Simulation summary

Q: What does DFT (PBEsol) give for ringwoodite (Mg2O4Si) ((001)-plane biaxial strain: -3%, cell clamped out of plane) (remark: doubtful)?
A: The hole mass (harmonic mean over directions) is 2.090 m_e.

Q: What does SevenNet-l3i5 (machine-learned potential) give for Sr3SnTi2O9 (space group P4/mmm) (remark: without LO-TO splitting)?
A: The highest zone-center phonon frequency is 761 cm⁻¹.

Task: estimate the WC result for half-Heusler BiCoZr ([110] axis strained uniaxially by -1.5%).
Answer: theoretical band gap 0.99 eV

Q: What does rev-vdW-DF2 give for MoS3SeW (space group P3m1, trigonal) ([1-100] axis strained uniaxially by +3%)?
A: The hole mass (harmonic mean over directions) is 0.800 m_e, the energy relative to the unstrained cell is 10.27 meV/atom and the uniaxial stress, positive in tension is 5.709 GPa.

Task: estimate the RPBE result for SnPb2CGe2 (space group I-4m2).
Answer: volume 29.0 Å³ per atom

Task: estimate the SevenNet-0 (machine-learned potential) result for BaBrSb (space group Fmmm, orthorhombic).
Answer: lowest optical phonon at the zone centre (negative if imaginary) -29.50 cm⁻¹

Task: estimate the SevenNet-l3i5 (machine-learned potential) result for Al7BaCaGa (space group P2, monoclinic) (-1% (010) biaxial strain).
Answer: volume 22.4 Å³ per atom

Task: estimate the SCAN result for Hf2Ti7 (space group Amm2) (+3% uniaxial strain along [100], other dimensions held).
Answer: theoretical band gap 0.00 eV

Q: What does PET-OMat-S (machine-learned potential) give for AgAuIn2 (space group Cmmm, orthorhombic)?
A: The formation energy is -0.01 eV per atom.

Q: What does revTPSS give for PdPt2NiSi4 (space group Pm) (on the lattice of CoPt2NiSi4)?
A: The density of states within about 0.2 eV of the Fermi level is 0.278 states/eV per atom.

Q: What does PET-OMAD-S (machine-learned potential) give for YGaN2 (space group P-4m2) (-0.75% uniaxial strain along [001])?
A: The volume is 14.4 Å³ per atom.

Task: estimate the DFT-LDA result for CdHg5Te6 (space group C2).
Answer: mean electron effective mass 0.28 electron masses

Q: What does PET-MAD-S 1.6 (machine-learned potential) give for BaHfO6SnSr (space group P42/mmc, tetragonal) ((001)-plane biaxial strain: -4.5%, cell clamped out of plane)?
A: The energy relative to the unstrained cell is 84.75 meV/atom and the mean in-plane stress, positive in tension is -24.38 GPa.

Q: What does HSE06@PBE give for mixed-valence perovskite AuBr3Cs?
A: The theoretical band gap is 1.12 eV.
As measured, it has an optical gap of 1.6 eV (distorted perovskite, optical reflectivity).

Task: estimate the PET-OMat-S (machine-learned potential) result for CoNi3Ge2Si2 (space group Pmm2) (-3.6% uniaxial strain along [010], other dimensions held) (remark: doubtful).
Answer: energy relative to the unstrained cell 9.316 meV/atom and uniaxial stress, positive in tension -6.883 GPa

Q: What does DFT (PBE) give for γ-Ni?
A: The net magnetic moment is 0.64 μB per atom.
Experiment gives Ni (Fm-3m) a saturation moment per atom of 0.6 μB (bulk value).